Simulation summary

PBEsol gives the (001) facet of PtCu$_2$ [No. 141] (16.7 Å film) a D(E) averaged from about 0.2 eV below to about 0.2 eV above E$_F$ of 0.515 states/eV per atom.

r2SCAN predicts that the (11$\bar{2}$0) facet of KCd$_2$Zn$_2$As$_3$ [No. 166] (4.2 Å film) has a valence band maximum below the vacuum level of 4.32 eV.

PBEsol predicts that YCu$_4$AlGa [No. 119] has a D(E) averaged from about 0.4 eV below to about 0.4 eV above E$_F$ of 0.346 states/eV per atom and a ΔE$_{mix}$ vs. I4/mmm YCu$_4$Al$_2$ and I4/mmm YCu$_4$Ga$_2$ of -6.253 meV per atom.

AM05 gives cobalt at the copper position (Co$_{Cu}$) in LaNi$_3$Cu$_2$ [No. 191] (1 in 12) (remark: doubtful: it includes the strain energy of another functional's geometry) a substitution energy of 0.47 eV.